Computed values

When Ti₄SSe₆Te [P3m1] (on the lattice of Hf4SSe6Te) is calculated with PBE+D3(BJ), the mean distance to the nearest neighbour is 2.590 Å and the mean distance from the Ti site to its 6 nearest neighbours is 2.608 Å.

We ran r2SCAN meta-GGA on filled skutterudite Ru₄LaP₁₂ (-2.4% biaxial strain in the (111) plane, other dimensions held) and found that its mean distance to the nearest neighbour is 2.310 Å, its shortest distance from P to its first shell of neighbours is 2.243 Å and its longest distance from P to its first shell of neighbours is 2.341 Å.

We ran DFT-LDA on a sheet of Hf2SSe3 and found that its mean distance to the nearest neighbour is 2.569 Å, its height between the outermost atoms is 3.161 Å, its lattice constant a is 3.649 Å, its lattice constant b is 6.314 Å and its mean distance from the Hf site to its 6 nearest neighbours is 2.604 Å.

When SnTi₂Pb₃O₉ [Pm] (+2% biaxial strain in the (001) plane, other dimensions held) is calculated with DFT (PBEsol), the mean distance to the nearest neighbour is 2.033 Å, the shortest distance from Ti to its first shell of neighbours is 1.772 Å and the longest distance from Ti to its first shell of neighbours is 2.282 Å.

We ran r2SCAN+D3(BJ) on TiPtSSe3 [P3m1] (on the lattice of SnPtSSe3) and found that its mean distance to the nearest neighbour is 2.520 Å and its mean distance from the Ti site to its 6 nearest neighbours is 2.549 Å.

When a two-dimensional crystal of PtS₂ (on the lattice of PtSe2) is calculated with DFT (PBE), the mean distance to the nearest neighbour is 2.442 Å, the height between the outermost atoms is 2.265 Å and the mean distance from the S site to its 3 nearest neighbours is 2.442 Å.

When AlGaN₂ [Cm] (+2.4% biaxial strain in the (001) plane, other dimensions held) is calculated with DFT (PBE), the mean distance to the nearest neighbour is 1.949 Å, the shortest distance from N to its first shell of neighbours is 1.923 Å and the longest distance from N to its first shell of neighbours is 2.014 Å.

We ran DFT (PBE) on orthorhombic ZnGeN₂ [Pna2₁] (+2.4% biaxial strain in the (001) plane, other dimensions held) and found that its mean distance to the nearest neighbour is 1.949 Å, its shortest distance from Zn to its first shell of neighbours is 2.089 Å and its longest distance from Zn to its first shell of neighbours is 2.126 Å.

When Heusler MnCo₂Ti [Fm-3m] (+3.6% shear strain between [110] and [001]) is calculated with DFT (PBE), the mean distance to the nearest neighbour is 2.485 Å, the shortest distance from Co to its first shell of neighbours is 2.485 Å and the longest distance from Co to its first shell of neighbours is 2.572 Å.

When TiCrC2 [R-3m] (+1.6% biaxial strain in the (0001) plane, other dimensions held) is calculated with DFT (PBEsol), the mean distance to the nearest neighbour is 2.079 Å, the shortest distance from Ti to its first shell of neighbours is 2.136 Å and the longest distance from Ti to its first shell of neighbours is 2.136 Å.

When YRbOSe [Pmm2] (on the lattice of RbYOS) is calculated with DFT (PBEsol), the mean distance to the nearest neighbour is 2.423 Å and the mean distance from the Se site to its 2 nearest neighbours is 2.670 Å.

We ran DFT (PBE) on CoPtRuMn [P4mm] (on the lattice of MnFePtCo) and found that its mean distance to the nearest neighbour is 2.512 Å and its mean distance from the Ru site to its 13 nearest neighbours is 2.734 Å.

When laurite (RuS₂) (-4.5% uniaxial strain along [111], other dimensions held) is calculated with DFT (PBE), the mean distance to the nearest neighbour is 2.221 Å, the shortest distance from Ru to its first shell of neighbours is 2.308 Å and the longest distance from Ru to its first shell of neighbours is 2.355 Å.

When θ-Al2O3 [C2/m] (+1.5% biaxial strain in the (001) plane, other dimensions held) is calculated with DFT (PBE), the mean distance to the nearest neighbour is 1.814 Å, the shortest distance from Al to its first shell of neighbours is 1.778 Å and the longest distance from Al to its first shell of neighbours is 2.047 Å.

When GaInAs₂ [R-3m] (on the lattice of InGaSb2) is calculated with r2SCAN meta-GGA, the mean distance to the nearest neighbour is 2.915 Å and the mean distance from the As site to its 6 nearest neighbours is 2.962 Å.

When a two-dimensional crystal of SnHfSSe₃ (+3% biaxial strain in its plane) is calculated with DFT (PBEsol), the mean distance to the nearest neighbour is 2.579 Å, the height between the outermost atoms is 3.069 Å and the shortest distance from Sn to its first shell of neighbours is 2.606 Å.